DFT results

Formula	Space group	Theory	Magnetic moment [μB per atom]
MgZn2P2	P42/nmc, tetragonal	HSEsol	0.0